Computed values

## a-Si2N2O surface with 1.7 NH2 nm⁻², 3.4 OH nm⁻² and 3.4 NH nm⁻², reaction O-H* + Ru(EtCp)2 → O-Ru(EtCp)* + EtCpH (Ru(EtCp)2 = bis(ethylcyclopentadienyl)ruthenium), 1.18 nm² supercell
r2SCAN+rVV10 results
remark: its edge-sharing tetrahedra may be unusually reactive; one patch of a glass that a learned potential made; the slab has a lower form
d(Ru–O) of the new bond in the product: 1.92 Å

## second transition state in the aqueous cleavage of the Si-O bond of Si(CH3)2F-OSiH3 (a cluster model of a low-k organosilicate) by acid hydrolysis with H3O⁺, 3 further explicit waters, etchant at 1 mol/L, associative path; at this point: Si-O breaks
ωB97M-V/SMD//B3LYP-D4 results
remark: a structure keeps a stray imaginary mode
Wiberg bond index of the Si–O bond to the leaving group: 0.19
IAO-derived charge of the silicon center: 1.73 e
IAO partial charge of the leaving oxygen atom: -0.87 e

## gaseous TaS2, name: tantalum disulfide
PBE0-D3(BJ)//ωB97X-D3(BJ) results
remark: not checked against measurements
VIE: 8.37 eV
adiabatic ionization potential: 8.32 eV
electron affinity at the fixed neutral geometry: 2.24 eV
EA_ad: 2.29 eV
vertical detachment energy of the anion: 2.51 eV

## gas-phase dissociation SiF3(StBu)⁺ → SiF3 + StBu⁺ (rearranged)
ωB97M-V//ωB97X-D3(BJ) results
remark: not checked against measurements
dissociation energy (T = 0 K): 1.05 eV